DFT results

PET-OMAD-S (machine-learned potential) predicts that orthorhombic Ga$_{2}$CaSe$_{2}$Te$_{2}$ in Cccm, orthorhombic has an incompressibility of 32 GPa. In experiments on P2O5 (phase not stated), the density is 2300 kg/m³ (298 K). HSE06+D3 predicts that hexagonal phosphorus pentoxide (P$_{2}$O$_{5}$) in P6$_{3}$/mmc, hexagonal has a ρ of 2.256 g cm⁻³, a mean nearest-neighbour distance of 1.453 Å, a lattice parameter a of 5.287 Å, a unit cell dimension c of 8.632 Å and an average first-shell bond length around the P site of 1.454 Å. WC gives theta-CuAl$_{2}$ a N(E) within ~0.2 eV of E$_{F}$ of 0.339 states/eV per atom. HSE06 predicts that trigonal InCdNaCl$_{6}$ in P312, trigonal (remark: doubtful) has a hole effective mass (harmonic mean over directions) of 2.720 m_e.